When C_i migration in InP (indium phosphide) (path: the lowest for long-range travel, charge +2) is calculated with r²SCAN (remark: a rival form or path lies close; this method missed its lab check), the ΔV_m (> 0 if the migration barrier rises under compression) is -3.2 Å³, the strain derivative of the migration barrier for biaxial strain in the (001) plane (tensile positive), minimum over orientations is -37 meV/%, the biaxial strain sensitivity of the activation energy for migration, (001) plane, tension positive, signed maximum over orientations is 111 meV/%, the (∂E_m/∂ε)_min over orientations, uniaxial stress along [110], tension positive is -41 meV/% and the maximum strain derivative of the migration barrier over orientations, uniaxial stress along [110] (tensile strain positive) is 90 meV/%.

When an O atom (bonded to 2 Si at 1.64 to 1.76 Å and 1 Ti at 2.17 Å; 3.0 Å from the defect's centre; 2.1 Å into the amorphous SiO2 from the electrode's outer plane) at H on O's site (2.0 Å into the amorphous SiO2 from the electrode's outer plane) in a stack of amorphous SiO2 between TiN(001) electrodes with 1.7 more O per nm² is calculated with r²SCAN (remark: one small model of the interface), the Bader charge on O in the ground state is -1.67 e and the electron gain on the core-hole atom in bands within about 1 eV of the Fermi level is 0.00.

We ran HSE06 + one-dimensional multiphonon theory on Ni on La's site in hexagonal La2O3 (space group P-3m1) (net spin 3 μB at charge 0 and 2 μB at charge -1) (remark: the carrier changes its orbital on the way; the host also self-traps holes; from an extrapolated curve; other routes probably dominate; depends on where the coupling is taken; such values missed their lab check badly, and real capture can be far faster) and found that its hole trapping cross-section at 300 K, direct multiphonon mechanism, trap charge -1 before capture is 1.5e-15 cm², its hole trapping cross-section at 150 K, direct multiphonon mechanism, trap charge -1 before capture is 2.2e-15 cm², its hole trapping cross-section at 450 K, direct multiphonon mechanism, trap charge -1 before capture is 1.2e-15 cm², its nonradiative hole capture coefficient at 300 K, direct multiphonon emission, for a centre initially in charge state -1 is 1.1e-08 cm³/s and its E_a of the hole-capture cross-section σ_p(T) around 300 K (initial charge state q = -1) is -0.01 eV.

When the surface reaction SiH2Cl2* → SiH2Cl* + Cl* on silicon-terminated NbSi2(10-12) precovered with 7.8 CH3O/nm² (slab cell with a surface area of 1.53 nm²) is calculated with RPBE//rev-vdW-DF2 (remark: the surface itself rearranges; an adsorbed state may be short-lived; it may split as it lands; the layer rearranges into a higher form than its reference, and a lower one may exist; only an estimate, as no saddle converged; further bonds break past the saddle; the reactant is unbound in this method, so this means little), the reaction barrier measured from the adsorbed reactant is 2.80 eV.

We ran detailed balance with unit sticking on rev-vdW-DF2 on Mo(PF3)6 on β-Mo2N(001) with both Mo and N atoms in the terminating layer (remark: this method missed its lab check on binding energies) and found that its log10 of the thermal desorption rate constant k_des in s⁻¹ at 200 °C is 12.0, its log10 of the thermal desorption rate constant k_des in s⁻¹ at 300 °C is 12.8 and its log10 of the thermal desorption rate constant k_des in s⁻¹ at 400 °C is 13.4.

When the reaction Ni(tmeda)Cl* + AlH(CH3)2Cl* → Ni(tmeda)(CH3)Cl* + AlH(CH3)Cl* on Al-terminated Ni2Al3(10-11) (tmeda: tetramethylethylenediamine) is calculated with harmonic transition-state theory on optB88-vdW//rev-vdW-DF2 (remark: the same calculation in rev-vdW-DF2 missed its lab check on barriers; the barrier may be far too high, as the path may not begin at the reactant's lowest pose), the log₁₀(k_1/s⁻¹), forward step, per site with θ = 1 for each adsorbed reactant, T = 200 °C is -6.8, the log₁₀(k_1/s⁻¹), forward step, per site with θ = 1 for each adsorbed reactant, T = 300 °C is -3.3 and the log₁₀(k_1/s⁻¹), forward step, per site with θ = 1 for each adsorbed reactant, T = 400 °C is -0.9.

When an O atom (bonded to C) of intact adsorbed CO on clean β-Si3N4(10-10) surface (0.76 nm⁻² coverage) is calculated with r²SCAN on r²SCAN+rVV10 geometries (remark: a bond of the surface opens), the Bader charge on O in the ground state is -1.11 e.

When interstitial Li complexed with Sn at the Si position in alpha-quartz SiO2 (charge 0, spin 1/2, about C1 symmetry, nucleus: Si with 4 O at 1.59 to 1.62 Å, 3.22 Å from the atom with the most spin) is calculated with HSE06 (remark: the isotropic part lacks core polarization), the isotropic hyperfine constant a(²⁹Si) is -5.71 MHz and the silicon-29 dipolar hyperfine coupling constant (A∥ − A_iso)/2 is -1.35 MHz.

We ran PBEsol on HSE06 geometries on Ir at the Hf position in monoclinic HfO2 (space group P21/c) (charge +2, spin 3/2, about C1 symmetry, nucleus: Ir with 6 O at 1.86 to 2.01 Å, part of the defect and with the most spin) (remark: the ground state is unsure) and found that its atomic spin population (Voronoi partitioning) is 1.440 electrons.

When Zn-doped Ru(10-11) (one substitutional Zn in the topmost layer) is calculated with RPBE on rescaled rev-vdW-DF2 geometries (remark: the same calculation in rev-vdW-DF2 missed its lab check on pure metals), the Zn-for-Ru substitution energy vs. solid zinc and ruthenium is -0.85 eV and the segregation energy relative to the equivalent site 4.4 Å below the surface (negative if this site is favored) is -1.31 eV.

We ran r²SCAN+rVV10 on the ligand transfer O* + TaF5 → O-TaF4* + F*, which hands F to a top In atom (originally bonded to 5 O) on clean bixbyite In2O3(111) (1.78 nm² slab cell) (remark: not checked against measurements; a higher saddle may lie on the way; the barrier may be largely the molecule's release from another site; the ligand ends on another atom) and found that its E_a from the adsorbed state is 1.15 eV, its transition-state energy relative to the separated reactants is -1.73 eV, its reverse activation barrier, E_a,rev is 0.58 eV and its overall activation energy, taken as the largest climb from any state to a later one is 1.15 eV.

We ran r²SCAN on BeTe (beryllium telluride) (space group F-43m) (under [100] uniaxial tensile stress) (remark: past the first instability in r2SCAN) and found that its true axial stress σ_t under 30% tensile strain is 21.7 GPa, its true axial stress σ_t under 32.5% tensile strain is 22.8 GPa, its true axial stress σ_t under 35% tensile strain is 23.6 GPa, its true axial stress σ_t under 37.5% tensile strain is 24.3 GPa, its true axial stress σ_t under 40% tensile strain is 24.9 GPa and its true axial stress σ_t under 42.5% tensile strain is 25.2 GPa.

When an O atom (neighbours Ga at 1.85 Å (which has 4 O), Ga at 1.94 Å (5 O), Zn at 2.08 Å (4 O); 2.45 Å from the defect) at interstitial H (charge -1; as H on metal; nearest metals Ga at 1.6 Å, Zn at 1.9 Å, Ga at 3.0 Å, Ga at 3.2 Å and Ga at 3.2 Å) in amorphous Ga-Zn oxide (Ga:Zn = 5:1) is calculated with LAK on r²SCAN geometries (remark: such values missed their lab check; a learned potential made the glass; usually not the lowest form at this charge), the electric quadrupole coupling constant C_Q of the O-17 nucleus is 4.51 MHz and the η_Q is 0.77.

When InN (P63mc) with O on 1.39% of the N sites (4.5×10²⁰ cm⁻³) (periodic array of neutral dopants, at the undoped r2SCAN lattice, no spin-orbit coupling) is calculated with LAK on r²SCAN geometries (remark: not checked against measurements), the E_F − E_CBM is 1.175 eV.

We ran harmonic transition-state theory on RPBE//rev-vdW-DF2 on the elementary step SiCl4* → SiCl3* + Cl* on tetragonal MoSi2(112) (Si termination) with N(CH3)2 pre-adsorbed at 4.0 per nm² (slab cell with a surface area of 1.24 nm²) (remark: the barrier may be too low, as DFT didn't follow the whole path; may be too fast, as any rise to the separated fragments isn't counted; the reactant is unbound in this method, so this means little) and found that its log10 of the forward rate constant in s⁻¹ at 200 °C is 1.3, its log10 of the forward rate constant in s⁻¹ at 300 °C is 3.4 and its log10 of the forward rate constant in s⁻¹ at 400 °C is 4.9.

When the reaction H2(g) → H* + H* (dissociative adsorption) at the two atoms of one dimer (bare As and bare As) on bare (001) face of AlAs with the β-type centered (4×4) reconstruction (at the center dimer of a dimer block, 1.28 nm² supercell) is calculated with r²SCAN+rVV10 (remark: not checked against measurements; other bonds change too), the overall reaction energy, from the separated reactants to the product is 1.16 eV.

We ran PBEsol on HSE06 geometries on interstitial F complexed with Ti at the Si position in 4H-SiC (space group P63mc) (4H polytype, charge 0, spin 1/2, on the quasi-cubic site of Si, about Cs symmetry, nucleus: Si with 4 C at 1.83 to 1.91 Å, 3.23 Å from the atom with the most spin, mean of 2 alike) (remark: this charge is never the stable one; the isotropic part lacks core polarization) and found that its isotropic hyperfine constant a(²⁹Si) is -29.0 MHz and its silicon-29 dipolar hyperfine coupling constant (A∥ − A_iso)/2 is -0.87 MHz.

We ran r²SCAN on S trapped at a vacancy of Si in ZrSi2 (space group Cmcm) (the lowest of the inequivalent Si sites, S next to 8 Si and 4 Zr) and found that its partial charge on sulfur from Bader analysis is -1.06 e and its volume of the S atom's Bader basin is 19.6 Å³.

When a Ga atom (bonded to 4 O; 3.46 Å from the defect) at interstitial H (charge -1; as H on metal; nearest metals Ga at 1.5 Å, In at 2.3 Å, Ga at 2.3 Å, Ga at 3.5 Å and Ga at 3.5 Å) in amorphous In-Ga mixed oxide with a molar In-to-Ga ratio of 1:5 is calculated with LAK on r²SCAN geometries (remark: such values missed their lab check; a learned potential made the glass; usually not the lowest form at this charge; includes a lasting rearrangement of the glass), the NQCC C_Q for Ga-71 is 17.9 MHz.

We ran ωB97X-D3(BJ) on Ir(CH3O)F5 + CH3OH → Ir(CH3O)2F4 + HF (gas-phase protonolysis) and found that its r(Ir–F) of the reacting bond in the first reactant is 1.86 Å, its MBO(Ir–F) for the reacting bond in the first reactant is 0.87, its q_Hirshfeld(Ir) in the first reactant is 0.81 e, its bond distance d(H–O) (reactant 2, reacting bond) is 0.96 Å and its H-O Mayer BO (reacting bond, reactant 2) is 0.98.

We ran r²SCAN on HSE06 geometries on an O self-interstitial complexed with Nb at the Zr position in monoclinic ZrO2 (space group P21/c) (charge 0, spin 1/2, about C1 symmetry, nucleus: Zr with 8 O at 2.05 to 2.38 Å, 2.19 Å from the atom with the most spin) (remark: this charge is never the stable one; the isotropic part is numerically unsure by about 3 MHz; the isotropic part lacks core polarization; in a test radical the isotropic part was over 25% off the all-electron value) and found that its ⁹¹Zr Fermi contact term A_iso is 11.0 MHz.

When the reaction Si-C + HBr → Si-Br + H-C of one molecule with one Si-C bond in a-SiOC (9 at.% C, H-free, Si42C10O64 supercell) (one typical bond, r(Si–C) = 1.85 Å, CN(attacked Si) = 3 O + 1 C, CN(leaving C) = 4 Si, θ at C = 106°, 114°, 122° relative to the bond) is calculated with r²SCAN+rVV10 (remark: not checked against measurements; the glass is a bond-switching model), the energy of the unreacted molecule adjacent to the bond vs. the isolated molecule and guest-free glass is -0.44 eV.

When an O atom (bonded to 3 In and 1 Ga; to 2 In and 1 Ga without the defect; 3.01 Å from the defect) at an O vacancy holding two H (charge 0; as two H on metals; the missing O was bonded to 2 In and 2 Ga; nearest metals Ga at 2.0 Å, Ga at 2.0 Å, In at 2.6 Å, In at 2.6 Å and Ga at 3.5 Å) in amorphous In-Ga mixed oxide with a molar In-to-Ga ratio of 2:1 is calculated with HSE06 on r²SCAN geometries (remark: such values missed their lab check; a learned potential made the glass), the electric quadrupole coupling constant C_Q of the O-17 nucleus is 4.04 MHz.

We ran harmonic transition-state theory on r²SCAN+rVV10//rev-vdW-DF2 on the reaction Ir(Me-amd)(CO)2* → Ir(CO)2* + Me-amd* on Ir(111) precovered with 7.4 Si per nm² (1.61 nm² cell, Me-amd: N,N'-dimethylacetamidinate) (remark: the same calculation in rev-vdW-DF2 missed its lab check on clean surfaces' barriers; the surface itself rearranges; the barrier may be far too high, as the path may not begin at the reactant's lowest pose; the path may rise further; only an estimate, as no saddle converged; may be too fast, as any rise to the separated fragments isn't counted) and found that its log10 of the forward rate constant in s⁻¹ at 200 °C is -2.7, its log10 of the forward rate constant in s⁻¹ at 300 °C is 0.2 and its log10 of the forward rate constant in s⁻¹ at 400 °C is 2.2.

When the product complex of the gas-phase ligand exchange PtH(CH3)(cod) + BH3 → PtH2(cod) + BH2CH3 (singlet; cod: 1,5-cyclooctadiene) is calculated with PBE0-D3(BJ)//ωB97X-D3(BJ) (remark: not checked against measurements), the ΔH_298 with respect to the isolated reactants is -161.2 kJ/mol.

We ran rev-vdW-DF2//r²SCAN+rVV10 on the reaction N (adatom) + Ge (top layer) → N (top layer) + Ge (adatom) (an adatom's exchange into the top layer) on unpassivated, adsorbate-free Ge(001) surface, 2×1 (in-plane supercell area 2.56 nm²) (remark: not checked against measurements; its electronic state is in doubt; may be too high, as neighbouring dimers tilt alike at a saddle) and found that its reaction barrier, largest energy increase from a minimum to a saddle is 0.37 eV.

When a Mg vacancy complexed with Sc at the Mg position in MgO (magnesium oxide) (charge 0, spin 1/2, about Cs symmetry, nucleus: O with 6 Mg at 2.08 to 2.15 Å, 2.94 Å from the atom with the most spin) is calculated with r²SCAN on HSE06 geometries (remark: HSE06, which gave the structure, may spread the hole too far), the eQV_zz/h at the ¹⁷O nucleus is -0.61 MHz and the atomic spin population (Voronoi partitioning) is 0.028 electrons.

When an O atom (bonded to 1 Ga and 2 Zn; to 1 Ga and 3 Zn without the defect; 2.87 Å from the defect) at an O vacancy holding two H (charge 0; as two H on metals; the missing O was bonded to 1 Ga and 3 Zn; nearest metals Zn at 2.0 Å, Ga at 2.2 Å, Zn at 2.3 Å, Zn at 2.3 Å and Ga at 3.3 Å) in amorphous Ga-Zn oxide (Ga:Zn = 1:2) is calculated with r²SCAN (remark: not checked against measurements; a learned potential made the glass; with the core hole its sign may differ), the initial-state O 1s core-level binding energy shift relative to the O average in the defect-free film is -0.05 eV and the initial-state oxygen 1s core-electron binding energy minus that of the same atom without the defect is -0.05 eV.

We ran optB88-vdW//rev-vdW-DF2 on the reaction Rh(Me-amd)(CO)2* + O* → Rh(CO)2* + CH3NC(CH3)(O)NCH3* on Rh(111) precovered with 10.2 O per nm² (1.57 nm² cell, Me-amd: N,N'-dimethylacetamidinate) (remark: the same calculation in rev-vdW-DF2 missed its lab check on clean surfaces' barriers; the barrier may be too high, as the path starts above the reactants' lowest state; DFT didn't follow the whole path; the clean surface's cell may differ in width; the clean surface's value is doubtful) and found that its ΔE_TS relative to the clean surface (gas-phase reference for both) is 5.33 eV.

When aqueous [Hf(C3H2O4)2(OH)2]²⁻ (octahedral, singlet, ligand bound by 4 carboxyl O; ligand, in any protonation state: malonate) is calculated with ωB97M-V/SMD//B3LYP-D4 with 12 explicit outer waters, the summed IAO partial charge of the outer waters is -0.47 e.

We ran HSE06+D3(BJ)//r²SCAN+rVV10 on a lone Sb atom adsorbed on H-covered Si(100)-2×1 (two H per dimer, one on each Si atom) (remark: not checked against measurements) and found that its energy change on adsorbing an isolated atom on the surface (negative if bound) is -2.299 eV.

We ran HSE06 on Fe at the Hf position in HfZrO4 (hafnium zirconium oxide) (space group Pc) (polar orthorhombic phase, Hf and Zr in alternate (001) planes, charge +1, spin 5/2, about C1 symmetry, nucleus: O with 1 Fe at 1.88 Å, 1 Hf at 2.11 Å and 1 Zr at 2.23 Å, 1.88 Å from the atom with the most spin) (remark: a lower, rearranged state exists) and found that its isotropic hyperfine interaction with the oxygen-17 nucleus is -4.96 MHz, its anisotropic ¹⁷O hyperfine coupling constant b (A∥ = a + 2b) is -4.22 MHz, its eQV_zz/h at the ¹⁷O nucleus is -5.31 MHz, its quadrupolar asymmetry parameter η_Q is 0.13, its atomic spin population (Voronoi partitioning) is 0.053 electrons and its local s-channel spin population (PAW-sphere projection) is 0.003 electrons.